We ran rev-vdW-DF2 on the band of the antisymmetric C-H stretch of CH3 bonded to N (the lower in wavenumber of 2 such; 5 modes per cell) at the reacting site after the step Zr-O-H* + Hf(NMe2)4 → Zr-O-Hf(NMe2)3* + HNMe2 (earlier: ZrCl4 binds at O-H and loses Cl as HCl, then H2O replaces the grafted group's Cl with OH, releasing HCl (three times)) on OH-terminated α-cristobalite SiO2(101) with 4.9 single Si-OH groups per nm² (1.6 nm² cell) (remark: not checked against measurements; the product may have lower forms) and found that its integrated IR absorption intensity per cell, polarised along the surface normal is 57 km/mol.

When the band of the O-H stretch of weakly hydrogen-bonded OH bonded to two Ir (one mode per cell) at the reacting site after the step RuCp2 → C10H9Ru* + H* (RuCp2 dissociates at a C-H bond of a ring) on Ir(111), with a quarter layer of O in fcc hollows (2×2) (1.0 nm² cell) is calculated with PBEsol (remark: not checked against measurements; the product may have lower forms), the integrated IR absorption intensity per cell, polarised along the surface normal is 28 km/mol.

We ran r2SCAN+rVV10 on the band of the skeletal bend at C bonded to three C and Ru (mixed with the C-C stretch of CH2 bonded to two C; rock of CH3 bonded to C; the higher in wavenumber of 2 such; one mode per cell) at the reacting site after the step O-H* + Ru(EtCp)2 → O-Ru(EtCp)* + EtCpH on hydroxylated α-Al2O3(0001), with 15.3 bridging OH per nm² (1.4 nm² cell) (remark: not checked against measurements; the product may have lower forms) and found that its integrated IR absorption intensity per cell, polarised along the surface normal is 5.4 km/mol.

We ran PBEsol on the band of the bend of CH bonded to two C and Co (the 2nd highest in wavenumber of 6 such; one mode per cell) at the reacting site after the step CoCp(CO)2 → Co(C5H5)(CO)* + CO* on pristine Ru(0001) (1.0 nm² cell) (remark: not checked against measurements; the product may have lower forms) and found that its integrated IR absorption intensity per cell, polarised along the surface normal is 0.0 km/mol.

We ran PBEsol on the band of the Ge-B stretch of BH2 bonded to Ge and Si (mixed with the bend of SiH bonded to B and two Si; skeletal bend at SiH bonded to B and two Si; the lower in wavenumber of 2 such; one mode per cell) at the reacting site after the step BH3(g) → BH2* + H* (at the two atoms of one dimer (bare Si and bare Ge)) on Si(001)-(2×1) surface terminated with hydrogen except at the reaction site (2.4 nm² cell) (remark: not checked against measurements; other bonds also changed, which the equation doesn't show; the product may have lower forms; rough, from few k-points) and found that its infrared intensity per cell, sum of the two in-plane polarizations is 71 km/mol.

When the band of the antisymmetric Mo-F stretch of F bonded to Mo (one mode per cell) at the reacting site after the step MoF6 → MoF5* + F* on bare m-HfO2(-111) (1.3 nm² cell) is calculated with rev-vdW-DF2 (remark: not checked against measurements; other bonds also changed, which the equation doesn't show; the product may have lower forms), the integrated IR absorption intensity per cell, polarised along the surface normal is 0.0 km/mol.

When the band of the O-H stretch of hydrogen-bonded OH bonded to Ga and In (one mode per cell) at the reacting site after the step O-MoO2Cl* + H2O → O-MoO2(OH)* + HCl (earlier: MoO2Cl2 binds at O-H and loses Cl as HCl) on a-InGaZnO4 surface at a coverage of 6.9 OH/nm² (1.2 nm² cell) is calculated with PBEsol (remark: not checked against measurements; one small patch, and a learned potential made the glass; the product may have lower forms; rough, from few k-points), the infrared intensity per cell, sum of the two in-plane polarizations is 520 km/mol.

When the band of the antisymmetric Si-N stretch of NH bonded to two Si (mixed with the bend of NH bonded to two Si; 9 modes per cell) on β-Si3N4(0001) with 6.0 Cl and 6.0 NH per nm² (1.5 nm² cell) is calculated with PBEsol (remark: not checked against measurements), the integrated IR absorption intensity per cell, polarised along the surface normal is 8.6 km/mol.

We ran rev-vdW-DF2 on the band of the antisymmetric stretch of H bonded to Mo and Si (mixed with the symmetric stretch of H bonded to Mo and Si; 2 modes per cell) at the reacting site before the step SiH3* → SiH2* + H* (earlier: SiH4 dissociates at its bond to H) on pristine Mo(110) (1.1 nm² cell) (remark: not checked against measurements) and found that its integrated IR absorption intensity per cell, polarised along the surface normal is 2.9 km/mol.

When the band of the bend of SH bonded to Ge (the higher in wavenumber of 2 such; one mode per cell) at the reacting site before the step S-H* + SiMe3(NMe2) → S-SiMe3* + HNMe2 on (2×1)-reconstructed Ge(100) surface with each dimer capped by one SH and one H and all SH on the same side of the row (1.3 nm² cell) is calculated with r2SCAN+rVV10 (remark: not checked against measurements), the integrated IR absorption intensity per cell, polarised along the surface normal is 0.9 km/mol.

When the band of the antisymmetric C-H stretch of CH3 bonded to Si (6 modes per cell) at the reacting site after the step N-H* + SiMe3(NMe2) → N-SiMe3* + HNMe2 on (10-10) face of GaN whose topmost Ga atoms each carry one NH2 and whose topmost N atoms each carry one H (1.0 nm² cell) is calculated with r2SCAN+rVV10 (remark: not checked against measurements; the product may have lower forms), the integrated IR absorption intensity per cell, polarised along the surface normal is 22 km/mol.